rhombohedral AlBeAsTe [R3m], bands: r2scan, direction: fastest, kelvin: 300, field: 100, length: 50 / Monte Carlo on r2SCAN's valleys / maximum drift velocity of electrons 1.13 10⁷ cm/s / field at which electrons reach 90% of their maximum velocity 85 kV/cm / fall of the electrons' velocity between the field of its maximum and twice that field 10 % / drift velocity of electrons at 100 kV/cm 1.07 10⁷ cm/s / mean energy of electrons at 100 kV/cm 0.108 eV / mean velocity of electrons over their first 50 nm at 100 kV/cm 1.07 10⁷ cm/s
monoclinic Be4Zn5MgS10 [Cm], bands: hse06, direction: fastest, kelvin: 300, field: 100, length: 50 / ensemble Monte Carlo (on r2SCAN's valleys corrected by HSE06) / maximum drift velocity of electrons 1.53 10⁷ cm/s / field at which electrons reach 90% of their maximum velocity 130 kV/cm / fall of the electrons' velocity between the field of its maximum and twice that field 15 % / drift velocity of electrons at 100 kV/cm 1.24 10⁷ cm/s / mean energy of electrons at 100 kV/cm 0.080 eV / mean velocity of electrons over their first 50 nm at 100 kV/cm 1.20 10⁷ cm/s
trigonal Cd2YNaTe2Se2 [P-3m1], bands: hse06, direction: fastest, kelvin: 300, field: 100, length: 50 / ensemble Monte Carlo (on r2SCAN's valleys corrected by HSE06) / maximum drift velocity of electrons 0.63 10⁷ cm/s / field at which electrons reach 90% of their maximum velocity 110 kV/cm / drift velocity of electrons at 100 kV/cm 0.52 10⁷ cm/s / mean energy of electrons at 100 kV/cm 0.080 eV / mean velocity of electrons over their first 50 nm at 100 kV/cm 0.51 10⁷ cm/s / electron mobility along the field by Monte Carlo 63 cm²/(V s)
tetragonal ordered In0.5Al0.5P [P-4m2], bands: r2scan, direction: fastest, kelvin: 300, field: 100, length: 50 / Monte Carlo on r2SCAN's valleys / maximum drift velocity of electrons 1.22 10⁷ cm/s / field at which electrons reach 90% of their maximum velocity 69 kV/cm / fall of the electrons' velocity between the field of its maximum and twice that field 16 % / drift velocity of electrons at 100 kV/cm 1.21 10⁷ cm/s / mean energy of electrons at 100 kV/cm 0.149 eV / mean velocity of electrons over their first 50 nm at 100 kV/cm 1.25 10⁷ cm/s